Calculated properties

Crystal, Symmetry, Method, Result
GdAuS2, R-3m, r2SCAN+rVV10, in-plane electron effective mass m*_ab 0.91 mₑ; electron mass parallel to the c-axis 0.80 mₑ
Sc4CoSn, C2/c, DFT-r2SCAN, mean atomic volume 21.9 Å^3/atom